Relaxed structures from a DFT study of the reaction SiH2I2* → SiH2I* + I* on Ni/Si-terminated NiSi(111) precovered with 8.6 CO per nm²

They can include metastable forms and reference structures, such as a clean host or a free molecule. Learned potentials proposed many of the starting structures, and made any amorphous part.

A slab (C10Ni42O10Si48), relaxed in rev-vdW-DF2 with the first 51 atoms held:
110
Lattice="12.2077 0 0 -3.6401 9.4845 0 0 0 30" pbc="T T F"
Si 10.925 0.632 6
Si 5.643 3.794 6
Si 0.36 6.955 6
Ni 10.224 2.833 6.214
Ni 4.942 5.995 6.214
Ni -0.341 9.156 6.214
Si 5.426 0.475 6.349
Si 0.144 3.637 6.349
Si 7.069 6.798 6.349
Si 1.746 1.488 6.425
Si 8.671 4.65 6.425
Si 3.389 7.811 6.425
Ni 3.874 2.291 6.56
Ni -1.409 5.453 6.56
Ni 5.516 8.614 6.56
Si 8.455 1.331 6.774
Si 3.172 4.492 6.774
Si -2.11 7.654 6.774
Ni 6.365 2.25 7.511
Ni 1.083 5.412 7.511
Ni 8.008 8.573 7.511
Ni -0.119 1.743 7.78
Ni 6.806 4.905 7.78
Ni 1.523 8.066 7.78
Si 9.998 2.662 8.517
Si 4.716 5.824 8.517
Si -0.567 8.985 8.517
Ni 2.372 1.702 8.731
Ni 9.297 4.863 8.731
Ni 4.015 8.025 8.731
Si 6.102 0.357 8.942
Si 4.499 2.505 8.866
Si 0.82 3.518 8.942
Si -0.783 5.667 8.866
Si 7.745 6.68 8.942
Si 6.142 8.828 8.866
Ni 8.229 1.16 9.077
Ni 2.947 4.321 9.077
Ni -2.336 7.483 9.077
Si 0.603 0.2 9.291
Si 7.528 3.361 9.291
Si 2.246 6.522 9.291
Ni 10.721 1.119 10.028
Ni 5.438 4.28 10.028
Ni 0.156 7.441 10.028
Ni 4.236 0.612 10.296
Ni -1.046 3.773 10.296
Ni 5.879 6.934 10.296
Si 2.147 1.531 11.033
Si 9.072 4.692 11.033
Si 3.789 7.854 11.033
Ni 1.435 3.721 11.189
Ni 6.709 0.586 11.295
Ni 8.352 6.894 11.262
Si 8.848 1.377 11.35
Si 3.55 4.495 11.385
Si -1.726 7.647 11.352
Si 5.176 2.374 11.543
Si -0.046 5.53 11.498
Si 6.866 8.717 11.455
Ni 0.386 0.019 11.632
Ni 7.298 3.183 11.622
Ni 2.034 6.349 11.655
Si -0.292 2.242 11.831
Si 6.601 5.4 11.838
Si 1.348 8.569 11.802
Ni -0.779 9.407 12.42
Ni 9.795 3.143 12.521
Ni 4.465 6.272 12.569
Ni 4.969 8.939 12.643
Ni -1.957 5.742 12.691
Ni 3.306 2.523 12.883
Si 1.275 3.526 13.507
Si 8.252 6.681 13.62
Si 6.598 0.266 13.726
Si 9.504 1.264 13.802
Si 4.294 4.314 13.842
Si 1.096 0.579 13.864
Ni 5.905 2.661 13.888
Si 8.001 3.752 13.88
Si -1.012 7.587 13.856
Ni 7.374 8.97 13.938
Ni 1.103 8.381 14.014
Ni 0.437 5.737 14.081
Si 2.703 6.74 14.104
Ni -0.572 2.137 14.184
Ni 6.376 5.373 14.194
Si 5.468 7.501 14.237
Si -1.409 4.284 14.285
Si 3.428 0.78 14.56
C 7.996 1.032 15.048
C -2.59 7.302 14.998
C 3.187 5.017 15.272
C 9.285 4.101 15.517
C 4.116 7.528 15.607
C 5.632 2.496 15.668
C 7.271 8.878 15.736
C 0.31 5.773 15.88
C -0.413 2.264 15.972
C 6.374 5.474 15.998
O 8.029 0.994 16.248
O -2.646 7.125 16.188
O 3.018 4.777 16.424
O 9.025 4.109 16.672
O 3.893 7.698 16.75
O 5.508 2.48 16.808
O 7.2 8.852 16.882
O 0.245 5.823 17.023
O -0.232 2.383 17.098
O 6.353 5.579 17.138
